{"formula": "tetragonal Hg₂CdMgSe₄", "sg": "I-42m", "case": "-1.6% uniaxial strain along [100]", "xc": "DFT-PBEsol", "strain-induced change in total energy [meV per atom]": 0.504, "tension-positive uniaxial stress [GPa]": -0.352}